Calculated properties

- an O vacancy near the interface of HfO2 on Ge(001), 0.4 Å into the amorphous HfO2 from interface 1, the upper (001) face of Ge against HfO2, at a site bonded to 2 Ge + 1 Hf: HISS (remark: one site in one model; one charge is only metastable; includes a wider rearrangement of the stack; the carrier is trapped on other atoms nearby; the same calculation in HSE06 missed its lab check) ε(+1/0) − E_VBM, Ge -0.26 eV
- germanium monovacancy near the interface of SiO2 with the (001) face of germanium, site with 4 bonded Ge neighbours, 7.7 Å into Ge from interface 1: HSE06 (remark: one site in one model; not converged with the cell's size; this method missed its lab check) ε(-1/-2) − E_VBM, Ge 0.14 eV, separation of the Ge conduction-band bottom from the -1/-2 charge-state transition level, E_CBM − ε 0.53 eV, trap energy ET − EV for the -1/-2 transition, with respect to the a-SiO2 valence band 3.54 eV, depth of the (-1/-2) defect level below the conduction band edge of amorphous SiO2 3.93 eV, ε(-2/-3) − E_VBM, Ge 0.66 eV, separation of the Ge conduction-band bottom from the -2/-3 charge-state transition level, E_CBM − ε 0.00 eV
- an O vacancy near the interface of GeO2 on Ge(001), 4.8 Å into the amorphous GeO2 from interface 1, at a site bonded to 2 Ge: r2SCAN (remark: one site in one model; one charge is only metastable; the same calculation in HSE06 missed its lab check) ε(+1/0) − E_VBM, Ge -0.63 eV, ε(0/-1) − E_VBM, Ge 0.94 eV
- H_i in the interfacial region of Al2O3 on Ge(001), 0.7 Å into the amorphous Al2O3 from interface 1, the upper (001) face of Ge against Al2O3, bonded to 1 O at charge +1, bonded to 1 O at charge -1: r2SCAN (remark: one site in one model; one charge is only metastable; includes a wider rearrangement of the stack; the H stays a proton, with its electrons on the stack's own atoms; its depth differs with its charge; the same calculation in HSE06 missed its lab check) ε(+1/0) − E_VBM, Ge 1.60 eV, ε(0/-1) − E_VBM, Ge -1.24 eV
- interstitial H near the interface of pseudomorphic Ge on Si(001), depth 5.8 Å in Ge (interface 1), bonded to 2 Ge in charge state +1 and to 1 Ge in charge state -1: HISS (remark: one site in one model; the same calculation in HSE06 missed its lab check) ε(+1/-1) − E_VBM, Ge 0.22 eV